First-principles data

[LMBJ] HP3-SiS2, +2.4% [110]/[001] shear strain: computed direct band gap = 4.265 eV
[HSE06@PBE] Al6AsP5 (Cm), +2% uniaxial strain along [001], other dimensions held: computed direct band gap = 2.500 eV
[r2SCAN+SOC] Ti2RuNiBi2 (No. 122): computed direct band gap = 0.610 eV
[GW (G0W0 from r2SCAN)] Sr2TiPbO6 (R3), on the lattice of Sr2ZrPbO6: computed direct band gap = 2.639 eV
[AM05] K4InBrCl4 (No. 8), +2.4% equibiaxial strain in (001): computed direct band gap = 3.326 eV
[rSCAN] CuLi2IrH6 (P-3m1), on the lattice of NaLi2IrH6: computed direct band gap = 2.580 eV
[DFT-LDA] C2Cl3N (No. 14), at 1.5 gigapascals: computed direct band gap = 4.002 eV
[evGW0@r2SCAN] InSiO3 (No. 162), -3% axial strain along [1-100] at fixed cross-section: computed direct band gap = 4.958 eV
[HSE06 hybrid DFT] Ga2Al3NP4 (R3m), on the lattice of Ga2Al3NAs4: computed direct band gap = 0.804 eV
[HSE06 hybrid DFT] Ba2P2O7 (No. 12): computed direct band gap = 6.739 eV
[DFT-LDA] AuAgS4 (P2/c), +3% biaxial strain in the (001) plane (remark: doubtful: the result may owe much to the strain of another method's geometry): computed direct band gap = 0.829 eV
[HSE06 hybrid DFT] Ba2Sr4TiO8 (No. 139): computed direct band gap = 3.988 eV, optical transition energy (median) = 9.887 eV
[r2SCAN meta-GGA] AgNa2Cl3 (P-3m1): computed direct band gap = 3.470 eV
[DFT (PBEsol)] ZnCd4S4Se (P1), -1% uniaxial strain along [010]: computed direct band gap = 1.002 eV
[mTASK] HgZn6S7 (R3m): computed direct band gap = 2.333 eV
[evGW0@PBEsol] TiGeSi2O8 (No. 6): computed direct band gap = 4.075 eV
[r2SCAN meta-GGA] RuIn3 (P42/mnm), +1.5% biaxial strain in the (110) plane: computed direct band gap = 0.620 eV
[HSE06 hybrid DFT] Na3SbS4 (No. 217): computed direct band gap = 3.010 eV
[LMBJ] RbLaSe2 (No. 166): computed direct band gap = 2.981 eV
[HSE06+D3] GeBr4 (No. 15), at 8 gigapascals: computed direct band gap = 3.918 eV, mh* (harmonic average over directions) = 0.600 mₑ
[evGW@r2SCAN] HfGa2F8 (No. 12): computed direct band gap = 8.388 eV
[GW (G0W0 from r2SCAN)] ZrTe2O6 (No. 164): computed direct band gap = 5.435 eV
[HSE12s] Sr2Ca4SeTe5 (No. 12): computed direct band gap = 2.998 eV
[HSE06 hybrid DFT] CuAu-ordered CuInS2 (P-4m2), +1.6% biaxial strain in the (001) plane: computed direct band gap = 1.125 eV, optical transition energy (median) = 6.361 eV, energy difference ΔE with respect to the unstrained lattice = 2.297 meV per atom, average in-plane stress (tensile positive) = 1.147 GPa [experimental value: unstrained CuInS2 (I-42d): band gap = 1.53 eV (bulk)]